DFT results

rev-vdW-DF2 predicts that a 2D form of CoCl2 (bilayer, parallel stacking, Cl over Cl) has a lattice parameter a of 3.472 Å, a mean nearest-neighbour distance of 2.414 Å, a vertical distance between the top and bottom atoms of 8.932 Å and a center-to-center interlayer distance of 6.241 Å.
PBE+D3(BJ) gives a 2D form of Sb2Te3 (parallel-stacked bilayer, Te on top of Sb) a lattice parameter a of 4.241 Å, a mean nearest-neighbour distance of 3.026 Å, a vertical distance between the top and bottom atoms of 17.73 Å and a center-to-center interlayer distance of 10.34 Å.